Computed values

With rev-vdW-DF2, we obtain for monoclinic Ba₆IrO₂ (C2/m, #12) an electronic DOS in a window of about ±0.4 eV centered on the Fermi energy of 0.613 states/eV per atom.
With HSEsol, we obtain for Zn(Pt) in FeSi-type AlPt (substituted fraction x = 1/16) an electronic DOS in a window of about ±0.4 eV centered on the Fermi energy of 0.101 states/eV per atom.
With r2SCAN+rVV10, we obtain for TiZr8 (P6/mmm) an electronic DOS in a window of about ±0.4 eV centered on the Fermi energy of 0.978 states/eV per atom.
With DFT (PBEsol), we obtain for RuCo3Si8 (Fmmm) an electronic DOS in a window of about ±0.4 eV centered on the Fermi energy of 0.439 states/eV per atom.
With r2SCAN+rVV10, we obtain for orthorhombic AlGaNiY (Cmc2₁, #36) an electronic DOS in a window of about ±0.4 eV centered on the Fermi energy of 0.399 states/eV per atom and an alloy formation enthalpy from the Cmcm parent compounds YNiGa₂ and YNiAl₂ of 0.135 meV per atom.
Calculations on AgCuO2 (P63/mmc) with r2SCAN meta-GGA yield an electronic DOS in a window of about ±0.4 eV centered on the Fermi energy of 0.209 states/eV per atom, a spin polarisation near the Fermi level of 43.98 % and a maximum site-projected spin moment of 0.979 μ_B.
Calculations on RuCu3S4 (I-42m) with OFR2 yield an electronic DOS in a window of about ±0.4 eV centered on the Fermi energy of 0.472 states/eV per atom.
Calculations on Fe(Hf) in tetragonal Hf₂Si (I4/mcm, #140) (substituted fraction x = 1/16) with r2SCAN+rVV10 yield an electronic DOS in a window of about ±0.4 eV centered on the Fermi energy of 0.472 states/eV per atom, a spin polarisation near the Fermi level of 12.31 %, a total magnetic moment per cell of 2.628 μ_B and a maximum site-projected spin moment of 2.984 μ_B.